Computed values

optB88-vdW//rev-vdW-DF2 gives the reaction Ru(acac)(CO)2* → Ru(CO)2* + acac* on Al/Ru-terminated RuAl(110) (acac: acetylacetonate) (remark: this method puts whole depositions too far uphill) a reaction energy with each species adsorbed separately of -0.17 eV.

r²SCAN+rVV10 gives the etch step (*Ge)(*GeH)2Ge• + Cl2(g) → (*Ge)(*GeH)2GeCl + Cl(g) (the dangling bond taking Cl from Cl2) on hydrogen-terminated germanium (110) with one Ge-H bond per top-layer atom (in-plane cell area of 1.36 nm²) (remark: not checked against measurements; other bonds change too; without the halogen atom's spin-orbit coupling) a reaction energy from separated reactants to separated products of -1.24 eV and a relative energy of the adsorbed product state (separated reactants = 0) of -2.79 eV.